DFT results

SevenNet-0 (machine-learned potential) run on cubic W (Pm-3n, No. 223), calcium at a substitutional site (Ca_W) (12-fold site), 1 in every 32 substituted finished: substitutional energy = 3.34 eV
SOGGA run on monoclinic Nb4TaSi3 (C2/c, No. 15), neutral niobium on the tantalum site (Nb_Ta), simulation box of 32 atoms finished: electronic DOS in a window of about ±0.4 eV centered on the Fermi energy = 0.562 states/eV per atom
PBEsol run on tetragonal In2SbTe (P4/mmm, No. 123) finished: average volume per atom = 28.3 Å3/atom
PET-OMAD-S+D3(BJ) (machine-learned potential) run on rhombohedral V2Zn3O8 (R-3m, No. 166) finished: G_Hill = 57.41 GPa, Hill Young's modulus E_H = 151.1 GPa, elastic stiffness c11 = 205.2 GPa, elastic stiffness c12 = 107.2 GPa, elastic stiffness c13 = 90.40 GPa, elastic stiffness c33 = 246.5 GPa